First-principles data

With HSE, we obtain for AuGaSn [F-43m] a computed VBM–CBM gap of 0.0 eV. Calculations on AlGa3BAs5 [No. 44] with rev-vdW-DF2 yield a computed VBM–CBM gap of 0.4 eV. With GGA-PBEsol, we obtain for LaScCu2O4 [P-3m1] (on the lattice of YScCu2O4) a computed VBM–CBM gap of 2.2 eV. With r2SCAN0, we obtain for Hg3Mg3S5Te [P3m1] (on the lattice of Cd3Mg3S5Te) a computed VBM–CBM gap of 1.0 eV. Calculations on the zirconium aluminum oxide Zr2AlO [No. 194] with HSE12 yield a computed VBM–CBM gap of 0.0 eV. With HSE, we obtain for RhCu2Mg3 intermetallic [No. 123] a computed VBM–CBM gap of 0.0 eV. Calculations on CaRbH2F [No. 123] (-0.8% uniaxial strain along [100]) with N12 yield a computed VBM–CBM gap of 3.0 eV. Calculations on Cd2Si2PSb3 [C2] with LDA yield a computed VBM–CBM gap of 0.2 eV. Calculations on TaHfWMo intermetallic [No. 216] (on the lattice of TaNbWMo) with HISS yield a computed VBM–CBM gap of 0.0 eV. Calculations on TaNbMoRh intermetallic [No. 99] with GGA-PBEsol yield a computed VBM–CBM gap of 0.0 eV. Calculations on the niobium nickel silicide NbNi2Si2 [No. 139] with HSE yield a computed VBM–CBM gap of 0.0 eV. With SG4, we obtain for the lithium aluminum iodide LiAlI4 [No. 82] (remark: doubtful: it relaxed to a cell whose proportions differ from the given one's by over 8%) a computed VBM–CBM gap of 3.7 eV. With r2SCAN+SOC, we obtain for Zn2Al3 intermetallic [No. 166] a computed VBM–CBM gap of 0.0 eV. With r²SCAN, we obtain for the barium silver selenide BaAg2Se2 [No. 139] (on the lattice of BaAg2S2) a computed VBM–CBM gap of 1.3 eV. With GGA-PBEsol, we obtain for TiZrAs2O [No. 12] a computed VBM–CBM gap of 0.0 eV. Calculations on the strontium magnesium antimonide Sr2MgSb2 [No. 36] (-1.6% uniaxial strain along [001]) with r2SCAN+SOC yield a computed VBM–CBM gap of 1.0 eV. With HSE, we obtain for TaPd intermetallic [No. 51] a computed VBM–CBM gap of 0.0 eV. Calculations on the lanthanum indium bismuth telluride LaIn2BiTe4 [No. 10] (+3.6% biaxial strain in the (001) plane, other dimensions held) with HISS yield a computed VBM–CBM gap of 0.3 eV. With HSE12s+SOC, we obtain for SnPbSe4O12 [P-1] a computed VBM–CBM gap of 3.6 eV. With PBEsol+SOC, we obtain for PtNi5 [P-6m2] (+1.5% biaxial strain in the (0001) plane) a computed VBM–CBM gap of 0.0 eV. With PBEsol+D3, we obtain for Cu3CdZn2O6 [P3m1] a computed VBM–CBM gap of 0.0 eV. With HSE, we obtain for the lithium barium oxide Li2BaO2 [No. 164] a computed VBM–CBM gap of 4.6 eV. With BEEF-vdW, we obtain for Ru2LaSiGeN [No. 107] a computed VBM–CBM gap of 0.0 eV. Calculations on Nb4Cr intermetallic [No. 87] with OFR2 yield a computed VBM–CBM gap of 0.0 eV.